Calculated properties

scandium copper germanide (Sc3Cu4Ge4) (Immm), (001) surface plane, top layer half a layer of Sc, then 2 Cu
functional: DFT-r2SCAN
work function: 3.5 eV

ZrOs2 (P63/mmc), (0001) surface, ending in half a plane of Os over Zr
functional: DFT-r2SCAN
work function: 3.3 eV

Rh-Pt compound RhPt4 (I4/m), (110) surface plane, top layer Rh, then Pt
functional: DFT-r2SCAN
work function: 4.7 eV

Ca-Rh-Zn-Ga compound Ca2Rh4ZnGa3 (P-4m2), (001) surface plane, top layer Ga, then 2 Rh
functional: DFT-r2SCAN
work function: 4.4 eV

Fe-Co compound FeCo3 (P4/mmm), (001) surface plane, top layer Co, then Fe
functional: DFT-r2SCAN
work function: 4.5 eV

Mn-Co-Al compound MnCo5Al4 (P4/mmm), (110) surface plane, top layer MnCo5Al4, then MnCo5Al4
functional: DFT-r2SCAN
work function: 4.9 eV

Ba5LaO6 (C2/m), (131) surface, ending in O over Ba5LaO4
functional: DFT-r2SCAN
work function: 2.5 eV

GeHgSe (C2/m), (201) surface plane, top layer Hg, then Ge
functional: r2SCAN+rVV10
work function: 4.3 eV